Within r2SCAN on HSE06 geometries, a substitutional silicon impurity at the hafnium site adjacent to a substitutional magnesium impurity at the hafnium site in ferroelectric orthorhombic HfO2 (defect charge -3, electron spin 1/2, point symmetry ~C1) (remark: the electron may be partly the host's own) is found to have a combined contribution of all hafnium atoms to the net spin magnetisation of 0.05 electrons, a combined contribution of all magnesium atoms to the net spin magnetisation of 0.00 electrons, a combined contribution of all oxygen atoms to the net spin magnetisation of 0.34 electrons and a combined contribution of all silicon atoms to the net spin magnetisation of 0.61 electrons.

Within HSE06 hybrid DFT, an oxygen vacancy defect adjacent to a substitutional tantalum impurity at the hafnium site in ordered Hf0.5Zr0.5O2 (Pc, no. 7) (polar orthorhombic polymorph, (001) planes occupied alternately by hafnium and zirconium, net charge -2, electron spin 1/2, at the oxygen position averaging 2.11 Å from 1 Hf and 2 Zr, symmetry close to C1) is found to have a combined contribution of all hafnium atoms to the net spin magnetisation of 0.00 electrons, a combined contribution of all oxygen atoms to the net spin magnetisation of 0.20 electrons, a combined contribution of all tantalum atoms to the net spin magnetisation of 0.62 electrons and a combined contribution of all zirconium atoms to the net spin magnetisation of 0.17 electrons.

Within PBEsol on HSE06 geometries, a substitutional manganese impurity at the hafnium site in HfSiO4 (I41/amd, no. 141) (-2 charge state, electron spin 5/2, approximately tetragonal (D2d) center) is found to have a combined contribution of all hafnium atoms to the net spin magnetisation of 0.02 electrons, a combined contribution of all manganese atoms to the net spin magnetisation of 4.59 electrons, a combined contribution of all oxygen atoms to the net spin magnetisation of 0.37 electrons and a combined contribution of all silicon atoms to the net spin magnetisation of 0.03 electrons.